Task: estimate the PBEsol ΔSCF on r²SCAN+rVV10 geometries result for a surface Ru atom (bonded to 9 Ru, and to 2 C and Mo of the adsorbate; 0.1 Å above the adsorbate-free surface's top heavy atom) beside intact adsorbed Mo(C6H6)2 on bare Ru(0001) surface (adsorbed at an areal density of 0.99/nm²) (remark: its lab check passed, but had no case like this; partly dissociated, with a bond stretched by over 18%; at best metastable, as a reacted form is lower).
Answer: Ru 3d5/2 core-level binding energy relative to E_F (calibrated against one experimental peak) 279.80 eV and Ru 3d5/2 core-level shift with respect to the substrate line -0.19 eV